Calculated properties

Task: estimate the rev-vdW-DF2 result for the band of the bend of OH bonded to Si (mixed with the Si-O stretch of OH bonded to Si; motion of the slab's own bonds; the lower in wavenumber of 2 such; 2 modes per cell) at the reacting site before the step Zn-O-H* + HfCl4 → Zn-O-HfCl3* + HCl (earlier: ZnMe2 binds at O-H and loses Me as CH4, then H2O replaces the grafted group's Me with OH, releasing CH4) on Q³ α-cristobalite SiO2(101) surface (4.9 SiOH nm⁻²) (1.6 nm² per periodic cell) (remark: such values missed their lab check in r2SCAN+rVV10).
Answer: harmonic vibrational frequency (intensity-weighted average) 975 cm-1